DFT results

(100) monoclinic Ge2MoSi2Ti surface (space group C2), film thickness 4.2 Å | GGA-PBEsol | electronic DOS in a window of about ±0.2 eV centered on the Fermi energy 0.488 states/eV per atom
(101) tetragonal Ni2Se2Tl surface (space group I4/mmm), film thickness 11.0 Å | r²SCAN | electronic DOS in a window of about ±0.2 eV centered on the Fermi energy 0.810 states/eV per atom
(11-20) rhombohedral Ag2In surface (space group R3m), film thickness 4.5 Å | LDA (remark: doubtful) | electronic DOS in a window of about ±0.2 eV centered on the Fermi energy 0.536 states/eV per atom
Rb3Bi (space group P63/mmc), (0001) surface, 17.4 Å film | LDA | electronic DOS in a window of about ±0.2 eV centered on the Fermi energy 0.157 states/eV per atom
MnVP2 (space group Pmn21), (010) surface, 5.3 Å film | GGA-PBEsol (remark: doubtful) | electronic DOS in a window of about ±0.2 eV centered on the Fermi energy 0.968 states/eV per atom
(001) tetragonal SiVZr surface (space group P4/nmm), film thickness 14.5 Å | GGA-PBEsol | electronic DOS in a window of about ±0.2 eV centered on the Fermi energy 0.872 states/eV per atom
SnPtSe4 (space group C2/m) | PBE+D3(BJ) | electronic DOS in a window of about ±0.2 eV centered on the Fermi energy 0.126 states/eV per atom
(001) cubic titanium monocarbide surface, film thickness 8.6 Å | WC | electronic DOS in a window of about ±0.2 eV centered on the Fermi energy 0.163 states/eV per atom
(110) tetragonal Al3CoNi2 surface (space group P4/mmm), film thickness 4.0 Å | GGA-PBEsol | electronic DOS in a window of about ±0.2 eV centered on the Fermi energy 0.872 states/eV per atom
(110) tetragonal C2TaV surface (space group P4/mmm), film thickness 6.5 Å | GGA-PBEsol | electronic DOS in a window of about ±0.2 eV centered on the Fermi energy 0.654 states/eV per atom
monoclinic BiIn2Sb (space group P21/m) | GGA-PBEsol | electronic DOS in a window of about ±0.2 eV centered on the Fermi energy 0.274 states/eV per atom
FeB-type titanium monosilicide | LDA | electronic DOS in a window of about ±0.2 eV centered on the Fermi energy 0.320 states/eV per atom
trigonal CaSb2Zn2 (space group P-3m1) | GGA-PBEsol | electronic DOS in a window of about ±0.2 eV centered on the Fermi energy 0.031 states/eV per atom
(001) K2NiF4-type O4Sr2V surface, film thickness 19.2 Å | revPBE | electronic DOS in a window of about ±0.2 eV centered on the Fermi energy 0.372 states/eV per atom | spin polarisation in the vicinity of the Fermi level 86.78 % | maximum site-projected spin moment 0.878 μ_B
(010) monoclinic ordered PtGe0.5Si0.5 surface (space group P21/m), film thickness 7.4 Å | GGA-PBEsol | electronic DOS in a window of about ±0.2 eV centered on the Fermi energy 0.410 states/eV per atom
HfSn, (11-20)-oriented film, around 8 Å in thickness | LDA (VWN) | electronic DOS in a window of about ±0.2 eV centered on the Fermi energy 0.519 states/eV per atom
(010) orthorhombic ReW3 surface (space group Immm), film thickness 4.4 Å | LDA | electronic DOS in a window of about ±0.2 eV centered on the Fermi energy 0.866 states/eV per atom
(10-10) trigonal C3Hf2Zr surface (space group P-3m1), film thickness 8.5 Å | r²SCAN | electronic DOS in a window of about ±0.2 eV centered on the Fermi energy 0.608 states/eV per atom
tetragonal Al2CoRh (space group P4/mmm) | GGA-PBEsol | electronic DOS in a window of about ±0.2 eV centered on the Fermi energy 0.395 states/eV per atom | mean Fermi speed 3.353 10⁵ m/s | spin polarisation in the vicinity of the Fermi level 14.34 % | maximum site-projected spin moment 0.165 μ_B
tungsten silicide (WSi2), (001)-oriented film, about 8 Å thick, with arsenic in place of the outermost silicon | GGA-PBEsol | electronic DOS in a window of about ±0.2 eV centered on the Fermi energy 0.696 states/eV per atom
rock-salt ScSb (space group Fm-3m), (001) surface, 14.7 Å film | PW91 | electronic DOS in a window of about ±0.2 eV centered on the Fermi energy 0.178 states/eV per atom
(001) beta-elemental tin surface, film thickness 8.7 Å | r2SCAN+rVV10 (remark: doubtful) | electronic DOS in a window of about ±0.2 eV centered on the Fermi energy 0.453 states/eV per atom
Pd2GeSi (space group Pmn21) | GGA-PBEsol | electronic DOS in a window of about ±0.2 eV centered on the Fermi energy 0.245 states/eV per atom
(110) B2 nickel monoaluminide surface (space group Pm-3m), film thickness 10.2 Å | GGA-PBEsol | electronic DOS in a window of about ±0.2 eV centered on the Fermi energy 0.507 states/eV per atom